DFT results

- LiLa2RuO6 (No. 12), -1.2% biaxial strain in the (001) plane: HSE net magnetic moment μ 0.30 μB per atom
- Ti3WO8 (No. 71): PBEsol+U net magnetic moment μ 0.15 μB per atom
- Co2Pt (No. 164), +1% biaxial strain in the (0001) plane: r²SCAN net magnetic moment μ 1.38 μB per atom
- K2CoF6 (No. 225): r²SCAN net magnetic moment μ 0.56 μB per atom